Computed values

crystal & symmetry & measured & theory & formation enthalpy [eV per atom] \\
\hline
monoclinic Tl$_3$NpGe$_2$Se$_6$ & C2/m, no. 12 & - & r²SCAN+rVV10 & -0.64 \\
TiRuC & P-62m & - & r2SCAN & -0.33 \\
tetragonal CaMgPd$_5$P$_2$ & P4/mmm, no. 123 & - & r2SCAN & -0.85 \\
Ca2InGaN2 & P4mm & - & r2SCAN & -0.78 \\
tetragonal CaLa$_3$Bi$_2$ & P-4m2, no. 115 & - & r²SCAN+rVV10 & -0.85 \\
orthorhombic Sc$_6$Ru$_5$Rh & Immm, no. 71 & - & r2SCAN & -0.66 \\
Hf4FeRu3 & Pmmm & - & r2SCAN & -0.67 \\
orthorhombic KHg$_2$ & Imma, no. 74 & formation enthalpy -18.5 kcal/mol (orthorhombic, 298 K) & r2SCAN & -0.30 \\
rhombohedral K$_8$OI$_3$Br$_3$ & R-3m, no. 166 & - & r²SCAN+rVV10 & -1.69 \\
monoclinic C$_6$H$_8$Cl$_2$CuN$_2$ & C2/m, no. 12 & - & r²SCAN+rVV10 & -0.20 \\
orthorhombic Sc$_2$CoSi & Amm2, no. 38 & - & r2SCAN & -0.54 \\
monoclinic La$_5$In$_4$ & C2/m, no. 12 & - & r2SCAN & -0.58 \\
tetragonal AuZnIn$_4$ & P4/mmm, no. 123 & - & r2SCAN & -0.16 \\
triclinic Y(NH$_3$)Br$_3$ & P-1, no. 2 & - & r²SCAN+rVV10 & -1.31 \\
monoclinic Mg$_4$PdSn & C2/c, no. 15 & - & r2SCAN & -0.33 \\
Bi$_2$CuY & #129 & - & r²SCAN+rVV10 & -0.49 \\
cubic Pd$_7$Bi & Fm-3m, no. 225 & - & r2SCAN & -0.14 \\
ErMn2Ge2 & I4/mmm & - & r2SCAN & -0.56 \\
orthorhombic Pd$_2$Ge & Pnma, no. 62 & - & r2SCAN & -0.51 \\
orthorhombic La$_2$Rh$_2$PtSi$_3$ & Amm2, no. 38 & - & r2SCAN & -1.19 \\
orthorhombic RbMnSbSe$_3$ & Cmc2$_1$, no. 36 & - & r²SCAN+rVV10 & -0.82 \\
MgZrP & P4/nmm & - & r2SCAN & -0.82 \\
monoclinic Pd$_6$Pt$_3$Cu & P2$_1$/m, no. 11 & - & r2SCAN & -0.04 \\
orthorhombic BaSe$_3$ & P2$_1$2$_1$2, no. 18 & - & r²SCAN+rVV10 & -1.21 \\